Simulation summary

According to transition-state theory on r2SCAN+rVV10, the reaction Ru(acac)2(CO)2 → Ru(acac)2(CO)* + CO (Ru(acac)2(CO)2 = bis(acetylacetonato)dicarbonylruthenium) at a full inhibitor layer of acetic acid (bound by AcOH + OH* → C2H3O2* + H2O; 3.4 per nm²), less one molecule per cell, on amorphous SiO2 with 4.1 OH per nm² (1.45 nm² cell, gas at 10 Pa) (remark: not checked against measurements; one patch of a glass that a learned potential made; the slab has a lower form; with estimated vibrations) has a log10 of the net turnover frequency in s⁻¹ at 150 °C, neglecting competing reactions of -18.4, a log10 of the net turnover frequency in s⁻¹ at 250 °C, neglecting competing reactions of -15.6 and a log10 of the net turnover frequency in s⁻¹ at 350 °C, neglecting competing reactions of -13.7.

At the transition-state theory on optB88-vdW//r2SCAN+rVV10 level, the reaction Mo(CO)6 → MoC6O6(NH2)* (in which the surface's Si-N bond parts, with what it took from the surface in brackets) at a full inhibitor layer of methanesulfonic acid (bound by MeSO3H + NH2* → CH3SO3* + NH3; 3.4 per nm²), less one molecule per cell, on amorphous Si3N4 surface with 4.3 NH2 nm⁻² and 4.3 NH nm⁻² (supercell area 1.16 nm², p_gas = 10 Pa) (remark: not checked against measurements; its edge-sharing tetrahedra may be unusually reactive; one patch of a glass that a learned potential made; the product can fall back, so it assumes a further step that takes 1 s; the slab has a lower form; with estimated vibrations) shows a log10 of the net turnover frequency in s⁻¹ at 150 °C, neglecting competing reactions of -17.1, a log10 of the net turnover frequency in s⁻¹ at 250 °C, neglecting competing reactions of -16.1 and a log10 of the net turnover frequency in s⁻¹ at 350 °C, neglecting competing reactions of -15.6.

According to transition-state theory on rev-vdW-DF2//r2SCAN+rVV10, the reaction HfCl4 → HfCl3* + Cl* at a full inhibitor layer of 1,2,4-triazole (bound by triazole → C2H3N3*; 3.8 per nm²) on clean Ru(0001) surface (supercell area 1.57 nm², p_gas = 10 Pa) (remark: not checked against measurements; an unconfirmed saddle; the inhibitors move aside, over an unknown barrier; the product can fall back, so it assumes a further step that takes 1 s; with estimated vibrations) has a log10 of the net turnover frequency in s⁻¹ at 150 °C, neglecting competing reactions of -3.6, a log10 of the net turnover frequency in s⁻¹ at 250 °C, neglecting competing reactions of -2.8 and a log10 of the net turnover frequency in s⁻¹ at 350 °C, neglecting competing reactions of -2.3.

According to transition-state theory on rev-vdW-DF2//r2SCAN+rVV10, the reaction [C6H12S]H* + RuO4 → [C6H12S]ORuO2(OH)* at a full inhibitor layer of hexanethiol (bound by HexSH → C6H13S* + ½ H2; 6.1 per nm²) on clean Cu(111) surface (supercell area 1.48 nm², p_gas = 10 Pa) (remark: not checked against measurements; from a constrained structure, not a true saddle; other bonds change too; the top may be a constrained point on the way into the layer; with estimated vibrations) has a log10 of the net turnover frequency in s⁻¹ at 150 °C, neglecting competing reactions of -15.0, a log10 of the net turnover frequency in s⁻¹ at 250 °C, neglecting competing reactions of -12.1 and a log10 of the net turnover frequency in s⁻¹ at 350 °C, neglecting competing reactions of -10.0.

At the transition-state theory on r2SCAN+rVV10 level, the reaction O-H* + Mo(NtBu)2(NMe2)2 → O-Mo(NtBu)2(NMe2)* + HNMe2 (Mo(NtBu)2(NMe2)2 = bis(tert-butylimido)bis(dimethylamido)molybdenum) at a full inhibitor layer of ethanol (bound by EtOH + OH* → C2H5O* + H2O; 5.4 per nm²) on amorphous Al2O3 film surface with an areal OH density of 7.2/nm² (supercell area 1.11 nm², p_gas = 10 Pa) (remark: not checked against measurements; a surface atom is drawn up, over an unknown barrier; an unconfirmed saddle; crowded by its periodic images; one patch of a glass that a learned potential made; the separated products may be too high; the slab has a lower form; with estimated vibrations) shows a log10 of the net turnover frequency in s⁻¹ at 150 °C, neglecting competing reactions of -28.6, a log10 of the net turnover frequency in s⁻¹ at 250 °C, neglecting competing reactions of -24.2 and a log10 of the net turnover frequency in s⁻¹ at 350 °C, neglecting competing reactions of -21.2.

At the transition-state theory on HSE06-D3(BJ)//r2SCAN+rVV10 level, the reaction PH3 → PH2* + H* (opening one of the surface's Si-Si bonds) on H-passivated Si(110) with a single H bonded to every outermost Si atom (supercell area 1.25 nm², p_gas = 10 Pa) (remark: r2SCAN+rVV10 missed its lab check on sticking probabilities; the product can fall back, so it assumes a further step that takes 1 s) shows a log10 of the net turnover frequency in s⁻¹ at 150 °C, neglecting competing reactions of -17.6, a log10 of the net turnover frequency in s⁻¹ at 250 °C, neglecting competing reactions of -14.0, a log10 of the net turnover frequency in s⁻¹ at 350 °C, neglecting competing reactions of -13.2 and a log10 of the net turnover frequency in s⁻¹ at 450 °C, neglecting competing reactions of -12.8.

At the transition-state theory on rev-vdW-DF2//r2SCAN+rVV10 level, the reaction [C5H7O2]* + MoF6 → F* + [C5H7O2]MoF5* at a full inhibitor layer of acetylacetone (enol) (bound by Hacac → C5H7O2* + ½ H2; 3.4 per nm²) on clean TiN(100) (supercell area 1.78 nm², p_gas = 10 Pa) (remark: not checked against measurements; each molecule is taken to wait as the bound ion; from a constrained structure, not a true saddle; its electronic state is in doubt; the adsorbed precursor is ionized, so this holds only at about one per cell; the final products' energy is unknown; with estimated vibrations) shows a log10 of the net turnover frequency in s⁻¹ at 250 °C, neglecting competing reactions of -19.3, a log10 of the net turnover frequency in s⁻¹ at 400 °C, neglecting competing reactions of -12.5 and a log10 of the net turnover frequency in s⁻¹ at 550 °C, neglecting competing reactions of -9.6.

According to transition-state theory on r2SCAN+rVV10, the reaction Mo(NtBu)2(NMe2)2 → Mo(NtBu)2(NMe2)* + NMe2* (Mo(NtBu)2(NMe2)2 = bis(tert-butylimido)bis(dimethylamido)molybdenum) at a full inhibitor layer of butanethiol (bound by BuSH → C4H9* + S* + ½ H2; 2.7 per nm²), less one molecule per cell, on clean W(110) surface (supercell area 1.48 nm², p_gas = 10 Pa) (remark: not checked against measurements; the product can fall back, so it assumes a further step that takes 1 s; with estimated vibrations) has a log10 of the net turnover frequency in s⁻¹ at 150 °C, neglecting competing reactions of -10.6, a log10 of the net turnover frequency in s⁻¹ at 250 °C, neglecting competing reactions of -12.3 and a log10 of the net turnover frequency in s⁻¹ at 350 °C, neglecting competing reactions of -13.5.

At the transition-state theory on ωB97M-V//r2SCAN+rVV10 level, the reaction O-[C3H9Si]* + Hf(OtBu)4 → O-Hf(OtBu)3* + [C3H9Si]OtBu (Hf(OtBu)4 = tetrakis(tert-butoxo)hafnium) at a full inhibitor layer of (dimethylamino)trimethylsilane (bound by SiMe3(NMe2) + H* → SiC3H9* + C2H7N; 2.5 per nm²) on amorphous HfO2 film surface with an areal OH density of 6.7/nm² (supercell area 1.19 nm², p_gas = 10 Pa) (remark: not checked against measurements; crowded by its periodic images; one patch of a glass that a learned potential made; with estimated vibrations) shows a log10 of the net turnover frequency in s⁻¹ at 150 °C, neglecting competing reactions of -17.0, a log10 of the net turnover frequency in s⁻¹ at 250 °C, neglecting competing reactions of -15.3 and a log10 of the net turnover frequency in s⁻¹ at 350 °C, neglecting competing reactions of -14.2.

At the transition-state theory on r2SCAN+rVV10 level, the reaction BuNH2 → C4H10N* + H* (by N-H scission; BuNH2 = butylamine) on clean Mo(110) surface (supercell area 1.12 nm², p_gas = 10 Pa) (remark: this method missed its lab check on sticking probabilities; assumes that the H is carried off; with estimated vibrations) shows a log10 of the net turnover frequency in s⁻¹ at 150 °C, neglecting competing reactions of 4.5, a log10 of the net turnover frequency in s⁻¹ at 250 °C, neglecting competing reactions of 4.4, a log10 of the net turnover frequency in s⁻¹ at 350 °C, neglecting competing reactions of 4.4 and a log10 of the net turnover frequency in s⁻¹ at 450 °C, neglecting competing reactions of 4.4.

According to transition-state theory on r2SCAN+rVV10, the reaction [C6H6N]* + MoO2Cl2 → Cl* + [C6H6N]MoO2Cl at a full inhibitor layer of aniline (bound by aniline + OH* → C6H6N* + H2O; 2.7 per nm²) on amorphous MoO3, OH coverage 4.1 nm⁻² (native MoOx model) (supercell area 1.46 nm², p_gas = 10 Pa) (remark: not checked against measurements; an unconfirmed saddle; one patch of a glass that a learned potential made; with estimated vibrations) has a log10 of the net turnover frequency in s⁻¹ at 250 °C, neglecting competing reactions of -4.9, a log10 of the net turnover frequency in s⁻¹ at 400 °C, neglecting competing reactions of -4.0 and a log10 of the net turnover frequency in s⁻¹ at 550 °C, neglecting competing reactions of -3.5.

At the transition-state theory on optB88-vdW//r2SCAN+rVV10 level, the reaction C5H7O2* + H* → Hacac at a full inhibitor layer of acetylacetone (enol) (bound by Hacac + OH* → C5H7O2* + H2O; 3.1 per nm²) on amorphous Ta2O5 with 4.7 OH per nm² (1.27 nm² cell) (remark: r2SCAN+rVV10 missed its lab check on layers' densities and losses; a higher saddle may lie on the way; one patch of a glass that a learned potential made; other bonds change too; the loss may only thin the layer; the slab has a lower form) shows a log10 of the net turnover frequency in s⁻¹ at 150 °C, neglecting competing reactions of -0.5, a log10 of the net turnover frequency in s⁻¹ at 250 °C, neglecting competing reactions of 2.2, a log10 of the net turnover frequency in s⁻¹ at 350 °C, neglecting competing reactions of 4.1 and a log10 of the net turnover frequency in s⁻¹ at 450 °C, neglecting competing reactions of 5.4.

According to transition-state theory on r2SCAN+rVV10, the reaction aniline → C6H6N* + H* (by C-H scission) on pristine C54-TiSi2(001) (supercell area 1.57 nm², p_gas = 10 Pa) (remark: this method missed its lab check on sticking probabilities; assumes that the H is carried off; includes a rearrangement of the surface; the slab has a lower form; with estimated vibrations) has a log10 of the net turnover frequency in s⁻¹ at 150 °C, neglecting competing reactions of -1.7, a log10 of the net turnover frequency in s⁻¹ at 250 °C, neglecting competing reactions of 1.0, a log10 of the net turnover frequency in s⁻¹ at 350 °C, neglecting competing reactions of 2.4 and a log10 of the net turnover frequency in s⁻¹ at 450 °C, neglecting competing reactions of 2.2.

According to transition-state theory on optB88-vdW//r2SCAN+rVV10, the reaction C2H3O2* + H* → AcOH at a full inhibitor layer of acetic acid (bound by AcOH + OH* → C2H3O2* + H2O; 3.4 per nm²) on amorphous WO3 with 4.1 × 10¹⁴ OH/cm² (model of W native oxide) (cell footprint 1.46 nm²) (remark: r2SCAN+rVV10 missed its lab check on layers' densities and losses; a higher saddle may lie on the way; one patch of a glass that a learned potential made; the loss may only thin the layer) has a log10 of the net turnover frequency in s⁻¹ at 150 °C, neglecting competing reactions of 1.1, a log10 of the net turnover frequency in s⁻¹ at 250 °C, neglecting competing reactions of 4.3, a log10 of the net turnover frequency in s⁻¹ at 350 °C, neglecting competing reactions of 6.3 and a log10 of the net turnover frequency in s⁻¹ at 450 °C, neglecting competing reactions of 7.4.

According to transition-state theory on HSE06-D3(BJ)//r2SCAN+rVV10, the reaction Hf(NMe2)4 → Hf(NMe2)3* + NMe2* (Hf(NMe2)4 = tetrakis(dimethylamido)hafnium) on hydroxylated m-ZrO2(-111), bridging OH coverage 4.5 nm⁻² (supercell area 1.33 nm², p_gas = 10 Pa) (remark: r2SCAN+rVV10 missed its lab check on sticking probabilities; includes a rearrangement of the surface; the product can fall back, so it assumes a further step that takes 1 s; with estimated vibrations) has a log10 of the net turnover frequency in s⁻¹ at 150 °C, neglecting competing reactions of -3.4, a log10 of the net turnover frequency in s⁻¹ at 250 °C, neglecting competing reactions of -2.7, a log10 of the net turnover frequency in s⁻¹ at 350 °C, neglecting competing reactions of -2.3 and a log10 of the net turnover frequency in s⁻¹ at 450 °C, neglecting competing reactions of -2.3.

According to transition-state theory on rev-vdW-DF2//r2SCAN+rVV10, the reaction O-[C3H9Si]* + Hf(NMe2)4 → O-Hf(NMe2)3* + [C3H9Si]NMe2 (Hf(NMe2)4 = tetrakis(dimethylamido)hafnium) at a full inhibitor layer of (dimethylamino)trimethylsilane (bound by SiMe3(NMe2) + H* → SiC3H9* + C2H7N; 3.4 per nm²) on amorphous TiO2 with 4.1 OH per nm² (1.46 nm² cell, gas at 10 Pa) (remark: not checked against measurements; from a constrained structure, not a true saddle; one patch of a glass that a learned potential made; with estimated vibrations) has a log10 of the net turnover frequency in s⁻¹ at 150 °C, neglecting competing reactions of -19.0, a log10 of the net turnover frequency in s⁻¹ at 250 °C, neglecting competing reactions of -16.5 and a log10 of the net turnover frequency in s⁻¹ at 350 °C, neglecting competing reactions of -14.8.

At the transition-state theory on rev-vdW-DF2//r2SCAN+rVV10 level, the reaction O-H* + MoOCl4 → O-MoOCl3* + HCl on Cu2O(100) with 5.6 bridging OH/nm² (model of native copper oxide) (supercell area 1.43 nm², p_gas = 10 Pa) (remark: this method missed its lab check on sticking probabilities; a spin crossing wasn't calculated; an electron probably moves on adsorption; with estimated vibrations) shows a log10 of the net turnover frequency in s⁻¹ at 150 °C, neglecting competing reactions of 4.2, a log10 of the net turnover frequency in s⁻¹ at 250 °C, neglecting competing reactions of 4.2, a log10 of the net turnover frequency in s⁻¹ at 350 °C, neglecting competing reactions of 4.1 and a log10 of the net turnover frequency in s⁻¹ at 450 °C, neglecting competing reactions of 4.1.